{"compound": "alpha-quartz SiO2", "space_group": "P3221", "system": "B on Si's site next to Ge on Si's site, net spin 1 μB at charge 0 and 0 μB at charge -1", "method": "r2SCAN meta-GGA", "remark": "such energies were too low in their lab check", "vertical luminescence energy for conduction-band electron capture, initial defect charge 0 [eV]": 3.37, "Franck-Condon photoionization energy for hole release from charge 0 [eV]": 3.23}
{"compound": "Zr/1T-TiS2 monolayer with one upper-face S monovacancy (one Zr atom, no substrate)", "method": "rev-vdW-DF2 on r2SCAN+rVV10 geometries", "remark": "the same calculation in r2SCAN+rVV10 missed its lab check; the atom pulls one of the sheet's from its place", "energy at the penetration transition state, referenced to the free atom [eV]": -5.54, "energy of the penetration transition state referenced to the adatom on the pristine sheet [eV]": 1.36}
{"compound": "hydroxylated monoclinic HfO2(001), with 7.6 bridging OH per nm²", "system": "C atom (in C9H17N2Zr; bonded to H, 2 C and Zr; one of 5 alike) of the adsorbed product of the step O-H* + ZrCp(NMe2)3 → O-Zr(C5H5)(NMe2)2* + HNMe2, coverage 0.95 per nm²", "method": "PBEsol ΔSCF on r2SCAN+rVV10 geometries", "remark": "its lab check passed, but had no case like this; the product may have lower forms", "C 1s BE (vs. E_vac of the adsorbate-free surface, one-point calibration to experiment) [eV]": 289.82}
{"compound": "tetragonal GeO2", "system": "F_O–Si_Ge complex, charge +1, C2v symmetry, local vibrational mode: the 2nd highest of 2, in a phonon gap", "method": "r2SCAN meta-GGA", "remark": "may lie within the host's longitudinal optical band", "KE(O)/KE(mode) for O at 1.77 Å from defect Si (3rd highest ratio of 4 such atoms)": 0.06, "4th largest fractional contribution to the kinetic energy of the mode among the 4 oxygen atoms 1.77 Å from the defect's silicon atom": 0.05, "fraction of the mode's kinetic energy localized on the defect's F atom": 0.02}
{"compound": "HCl-covered InP(110) (6.1 HCl/nm², initially bare)", "system": "1.47 nm² cell", "method": "RPBE//r2SCAN+rVV10", "remark": "a rebuilt layer, which a real surface needn't reach; r2SCAN+rVV10 missed its lab check on level shifts", "surface-modification-induced change in vacuum level relative to the electrostatic potential at the slab center [eV]": 1.63}
{"compound": "periclase (MgO)", "system": "Tc_Mg, charge +3, spin 1, about D4h symmetry, nucleus: Tc with 6 O at 1.93 to 2.01 Å, part of the defect and with the most spin", "method": "HSE06 hybrid DFT", "remark": "transition-metal guests' couplings missed their lab check; the orbital term is left out, and may be large", "⁹⁹Tc Fermi-contact hyperfine constant [MHz]": -335, "technetium-99 anisotropic hyperfine coupling b (A∥ = a + 2b) [MHz]": 68.2}
{"compound": "amorphous In-Ga-Zn oxide (In:Ga:Zn = 2:1:3)", "system": "O atom (bonded to 2 In and 2 Zn; 3.72 Å from the defect) at an O vacancy holding one H (charge -1; as H on metal; the missing O was bonded to 1 In and 3 Zn; nearest metals Zn at 2.0 Å, Zn at 2.2 Å, In at 2.2 Å, Zn at 2.4 Å and Zn at 3.2 Å)", "method": "LAK on r2SCAN geometries", "remark": "such values missed their lab check; a learned potential made the glass; it may ionize in a larger cell; metals trap two of the electrons, and in HSE06 such forms are almost never as stable as charge +1", "¹⁷O quadrupolar coupling constant C_Q [MHz]": 1.86}
{"compound": "gas-phase formation of BBr2Cl and SiBrCl3 from BBr3 and SiCl4 via ligand exchange", "method": "CCSD(T)//ωB97X-D3(BJ)", "remark": "not checked against measurements", "molar reaction enthalpy Δ_rH at T = 298 K [kJ mol⁻¹]": -2.1}
{"compound": "hydroxylated rutile SnO2(110) with 4.7 terminal and 4.7 bridging OH per nm²", "system": "surface O atom (bonded to 2 Sn, and to Sn of the adsorbate; 0.6 Å below the adsorbate-free surface's top heavy atom) beside the adsorbed product of the step (O)2Sn(NMe2)2* + H2O → (O)2Sn(NMe2)(OH)* + HNMe2 (earlier: Sn(NMe2)4 binds at O-H and loses NMe2 as HNMe2, then the grafted group loses NMe2 as HNMe2 to another O-H), coverage 0.78 per nm²", "method": "PBEsol ΔSCF on r2SCAN+rVV10 geometries", "remark": "its lab check passed, but had no case like this; one NMe2 had taken a further hydrogen beforehand, which the equation doesn't show; the product may have lower forms", "O 1s BE (vs. E_vac of the adsorbate-free surface, one-point calibration to experiment) [eV]": 536.10, "O 1s binding energy shift relative to the substrate peak [eV]": 0.16}
{"compound": "t-phase Hf0.75Zr0.25O2 (P42/nmc) with 12.5% Sc (cation-site basis) and 3.12% compensating O vacancies (O-site basis)", "system": "stress-free, one quasi-random Hf21Zr7Sc4O62 cell", "method": "HSE06 on r2SCAN+rVV10 geometries", "remark": "not checked against measurements", "energy of the highest filled state with respect to the polar Pca2_1 phase's, with the anions as the alignment reference [eV]": -0.07, "CBM relative to the polar Pca21 phase's CBM, anion-aligned [eV]": 0.32}
{"compound": "Si28B24N54C8H10 model of amorphous SiBCN with 8 at.% hydrogen", "system": "reaction B-C + HBr → B-Br + H-C of one molecule with one B-C bond, at one 1.57 Å bond picked as typical, with the attacked B bonded to 2 N and 1 C, and the leaving C to 2 B and 2 Si at angles of 108°, 113° and 114° to the bond", "method": "PBE0-D3(BJ) on r2SCAN+rVV10 geometries", "remark": "the same calculation in r2SCAN+rVV10 missed its lab check on reaction energies; the glass is a bond-switching model; this glass's gap and easiest reactions may be those of defects", "Δ_rE relative to the infinitely separated molecule and glass, negative if exoergic [eV]": 1.28}
{"compound": "MoBr4 adsorbed on Si-terminated tetragonal MoSi2(112) precovered with 5.6 I per nm²", "system": "1.24 nm² cell", "method": "rev-vdW-DF2", "remark": "the surface itself rearranges; the layer rearranges into a higher form than its reference, and a lower one may exist; the search may have missed a lower arrangement of the layer", "Bader charge on the adsorbate (net) [e]": -0.93, "adsorbate-induced work function change [eV]": 0.10, "highest harmonic wavenumber of the adsorbate [cm⁻¹]": 250}
{"compound": "polar orthorhombic (Pca21) Hf0.5Zr0.5O2", "system": "clamped to the polar phase's (101) plane at -1% biaxial strain, in its own lowest orientation, one quasi-random Hf16Zr16O64 cell", "method": "DFT (PBEsol)", "remark": "not checked against measurements", "relative energy with respect to the ferroelectric Pca2_1 film [meV per formula unit]": 0.0}
{"compound": "amorphous In-Ga-O with In:Ga = 1:2", "system": "Ga atom (bonded to 4 O; 2.79 Å from the defect) at an O vacancy (charge 0; the missing O was bonded to 3 Ga; nearest metals Ga at 1.5 Å, In at 2.2 Å, Ga at 2.8 Å, Ga at 2.9 Å and Ga at 3.4 Å)", "method": "LAK on r2SCAN geometries", "remark": "such values missed their lab check; a learned potential made the glass", "C_Q(⁷¹Ga) [MHz]": 13.2}
{"compound": "(111) face of bare palladium", "system": "ordered monolayer of the carboxylic acid C11H5F17O2 (R-COOH → RCOO* + ½ H2, R = 1H,1H,2H,2H-perfluorodecyl), 3.81 molecules per nm², 1 per cell", "method": "BEEF-vdW on rev-vdW-DF2 geometries", "remark": "not checked against measurements; r2SCAN+rVV10's magnetism here may be an artefact", "ΔE_rxn per molecule (vs uncoated surface + gas, negative if favourable) [eV]": -0.63, "work function Φ of the uncoated substrate [eV]": 5.46}
{"compound": "the aqueous cleavage of the Si-O bond of Si(OH)3-OGa(OH)2(H2O) (a cluster model of a silicate of Ga) by H3PO4", "system": "3 further explicit waters, etchant at 1 mol/L, associative path", "method": "PBE0-D3(BJ)/SMD//B3LYP-D4", "remark": "this method missed its lab check; the metal has fewer neighbors than in many solids, so may react far more easily than its film; the metal may hold too few waters; forms with a further bridge, which can be much lower, were left out", "Gibbs energy of activation at 25 °C taken as the largest increase from the reactants or any preceding minimum [kJ mol⁻¹]": 69.5, "log10 of the pseudo-first-order Eyring rate constant per bond in s⁻¹ at 25 °C and 1 mol/L etchant": 0.6}
{"compound": "regular N atom near the interface of nitrided SiO2 on the polar faces of 4H-SiC", "system": "1.0 Å into the 4H-SiC from interface 2, the C face, (000-1), of 4H-SiC against nitrided SiO2, total charge +1, reaction: H in a bond of the channel → H on the interface's N", "method": "HSE06 + transition-state theory with a kT/h prefactor", "remark": "one path at one site in one model; the reactants have a lower arrangement; not checked against measurements", "decadic logarithm of the forward rate constant in 1/s, corrected for zero-point energy, at 125 °C": 9.4, "decadic logarithm of the forward rate constant in 1/s, corrected for zero-point energy, at 400 °C": 11.1}
{"compound": "the gas-phase dissociative ionization e⁻ + RhCp(CO)(thf) → RhCp(thf) + CO⁺ + 2 e⁻", "system": "thf: tetrahydrofuran", "method": "PBE0-D3(BJ)//ωB97X-D3(BJ)", "remark": "not checked against measurements", "0 K thermochemical limit for the reaction [eV]": 16.22}
{"compound": "SiH2Cl on Si-terminated Mo3Si(110) with 17.7 F atoms per nm² preadsorbed", "system": "1.35 nm² cell", "method": "r2SCAN+rVV10//rev-vdW-DF2", "remark": "the same calculation in rev-vdW-DF2 missed its lab check on clean surfaces; the surface itself rearranges", "formation energy relative to SiH4(g), HCl(g) and H2(g) [eV]": 0.68, "shift in adsorption energy vs. the clean surface (positive if weaker) [eV]": 2.70}
{"compound": "WN", "space_group": "Pm-3m", "system": "Pt_N, rich limits set by the pure elements or spontaneous vacancies, ignoring other compounds", "method": "PBEsol on r2SCAN geometries", "remark": "not checked against measurements", "solution energy of Pt under W-rich conditions, relative to bulk Pt [eV]": 3.20, "solution energy of Pt under N-rich conditions, relative to bulk Pt [eV]": 4.29}
{"compound": "TaN", "space_group": "P-6m2", "system": "Na_Ta, rich limits set by the pure elements or spontaneous vacancies, ignoring other compounds", "method": "PBEsol on r2SCAN geometries", "remark": "not checked against measurements; a structure wasn't relaxed in its final electronic state", "solution energy of Na under Ta-rich conditions, relative to bulk Na [eV]": 3.98, "solution energy of Na under N-rich conditions, relative to bulk Na [eV]": 1.32}
{"compound": "(Y, W):Hf0.5Zr0.5O2, antipolar orthorhombic Pbca, Y/(all cations) = 6.25%, W/(all cations) = 3.12%", "system": "stress-free, one quasi-random Zr15Hf14Y2WO64 cell", "method": "r2SCAN+rVV10", "remark": "not checked against measurements", "E − E_Pca2_1 [meV per formula unit]": -16.5}
{"compound": "Se vacancy with added NH near the interface of amorphous HfO2 on monolayer WSe2", "system": "1.6 Å into the monolayer WSe2 from interface 1", "method": "HSE06+D3(BJ)", "remark": "one site in one model; the passivant doesn't stay bonded at the defect", "total spin magnetization in charge state +1 [μ_B]": 1, "largest atomic Hirshfeld spin population, on N, charge state +1 [μ_B]": 0.23}
{"compound": "one-layer AgBiP2S6 sheet adopting the CuInP2S6 structure", "system": "in a form with no polar shift, on its own relaxed lattice", "method": "r2SCAN meta-GGA", "remark": "not checked against measurements; it has no polar well", "energy measured from the polar state [meV per 10-atom cell]": -0.02}